Computed values

r²SCAN predicts that Sc3ZrN3 in Cm, No. 8 has a volumetric mass density of 4.74 g/cm³, a decomposition energy (negative if stable) of 33 meV/atom and a density of states at the Fermi energy of 0.33 per eV per atom. Meep, on r2SCAN with the gap of HSE06 predicts that Hf2FeNiAs2 in I-42d, No. 122 has a WGP transmission T (λ = 365 nm) of 58 %.